Calculated properties

With PBEsol, we obtain for the neptunium boride NpB$_{12}$ (Fm$\bar{3}$m, No. 225) a current-weighted electron mean free path at 300 K of 17 nm and a net majority-spin polarisation of the electric current of -54 %. Calculations on Fe4Zn5 (I4/mmm) with PBEsol yield a current-weighted electron mean free path at 300 K of 15 nm and a net majority-spin polarisation of the electric current of 75 %. With PBEsol, we obtain for rutile CrO2 (P42/mnm) a current-weighted electron mean free path at 300 K of 4.3 nm and a net majority-spin polarisation of the electric current of 100 %. Calculations on Cu3Au-type Pt$_{3}$V with PBEsol yield a current-weighted electron mean free path at 300 K of 20 nm and a net majority-spin polarisation of the electric current of -28 %. Calculations on EuZn (Pm-3m) with PBEsol yield a current-weighted electron mean free path at 300 K of 6.9 nm and an absolute spin polarisation of the current of 0.0 %. With PBEsol, we obtain for the Fe-Rh compound Fe$_{5}$Rh$_{3}$ (Im$\bar{3}$m, No. 229) a current-weighted electron mean free path at 300 K of 51 nm and a net majority-spin polarisation of the electric current of 90 %. Calculations on UAs (R-3m) with PBEsol yield a current-weighted electron mean free path at 300 K of 7.9 nm and a net majority-spin polarisation of the electric current of -64 %. With PBEsol, we obtain for C15 Ir$_{2}$Pu a current-weighted electron mean free path at 300 K of 1.1 nm and an absolute spin polarisation of the current of 0.0 %. With PBEsol, we obtain for the Mn-Pd-Au compound MnPd$_{4}$Au$_{3}$ (I4/mmm, No. 139) a current-weighted electron mean free path at 300 K of 41 nm and a net majority-spin polarisation of the electric current of 56 %. With PBEsol, we obtain for Fe$_{6}$Si$_{2}$B (P$\bar{6}$2m, No. 189) a current-weighted electron mean free path at 300 K of 8.5 nm and a net majority-spin polarisation of the electric current of 86 %. Calculations on the Fe-Pt compound FePt$_{4}$ (I4/m, No. 87) with PBEsol yield a current-weighted electron mean free path at 300 K of 4.6 nm and a net majority-spin polarisation of the electric current of 13 %. With PBEsol, we obtain for the Rh-Fe-Al compound Rh$_{2}$FeAl (Fm$\bar{3}$m, No. 225) a current-weighted electron mean free path at 300 K of 48 nm and a net majority-spin polarisation of the electric current of 96 %. With PBEsol, we obtain for the Fe-Ni-Pt compound FeNiPt$_{4}$ (Cmmm, No. 65) a current-weighted electron mean free path at 300 K of 31 nm and a net majority-spin polarisation of the electric current of 71 %. With PBEsol, we obtain for hexagonal YMn6Sn6 (P6/mmm) a current-weighted electron mean free path at 300 K of 18 nm and a net majority-spin polarisation of the electric current of 60 %. Calculations on the Co-Al compound Co$_{5}$Al (Cmmm, No. 65) with PBEsol yield a current-weighted electron mean free path at 300 K of 19 nm and a net majority-spin polarisation of the electric current of 88 %. Calculations on the iron nitride Fe$_{8}$N (I4/mmm, No. 139) with PBEsol yield a current-weighted electron mean free path at 300 K of 5.2 nm and a net majority-spin polarisation of the electric current of 48 %.